Simulation summary

Rh-on-Rh(100) thermal ALD with bis(ethylene)(cyclopentadienyl)rhodium dosed before HCOOH in each cycle (doses: 10 Pa for 2 s then 100 Pa for 10 s, with 5 s purges) was studied in a mean-field microkinetic model on rev-vdW-DF2 (worse than guessing on published processes) (remark: this model missed its lab check; the precursor already loosens a ligand as it lands; the model has no sink for the precursor's carbon, so any that stays limits growth; no growth of Rh, with solid C favoured; that may be false, as this functional puts deposition too far uphill; a gap in growth may be false, as a full layer can jam in the model; the cycles swing, perhaps falsely, and their mean is taken), where its net Rh growth per cycle (400 °C) equals 0.099 atoms/nm².